Calculated properties

compound; space group; functional; result
ZnGa2Se2S2; C2; r2SCAN; bulk modulus 48 GPa
MgTaFe4; F-43m; r2SCAN; volume per atom 13 Å3/atom
YNi₂Ga₅; Immm; r2SCAN; "EFG V_zz (Y) 7.32 ×10²¹ V/m²; yttrium electric field gradient (EFG) asymmetry parameter 0.09; EFG V_zz (Ni) 0.70 ×10²¹ V/m²; nickel electric field gradient (EFG) asymmetry parameter 0.60; Ni quadrupolar coupling magnitude 2.73 MHz; frequency of the uppermost Ni NQR line 1.45 MHz"
YPd2Sn; P21/m; r2SCAN; "wavelength of the dip in R(λ) 460 nm; reflectivity at the dip 31 %"
AuCrS₂; R3m; r2SCAN; "energy above hull (E_hull) 176 meV per atom; atomisation energy per atom 3.78 eV/atom; mass per unit volume 7.18 g/cm³; DFT+SOC formation energy -0.566 eV/atom"
V₄O₇F₅; P1; HSE06; calculated E_g^dir 2.53 eV
YScMn₂Si₂; P4mm; r2SCAN; "imaginary part of the interband dielectric function at 0.5 eV 28; imaginary part of the interband dielectric function at 0.75 eV 25; imaginary part of the interband dielectric function at 1 eV 29; imaginary part of the interband dielectric function at 1.25 eV 24; imaginary part of the interband dielectric function at 1.5 eV 23; imaginary part of the interband dielectric function at 2 eV 17"
Sr₂ScPd₃Sn₄; P4̄m2; r2SCAN; calculated energy gap 0.0 eV
half-Heusler NbIrSn; -; r2SCAN; calculated energy gap 0.9 eV
Nb₂Se₃; P2₁/m; r2SCAN; DOS at E_F 0.40 per eV per atom
Ba₃Mg; Cmcm; r2SCAN; formation enthalpy 0.0 eV/atom
CmCd₃P₃; P6₃/mmc; r2SCAN; "Cd–P nearest-neighbor distance 2.46 angstrom; Cm–P nearest-neighbor distance 2.93 angstrom"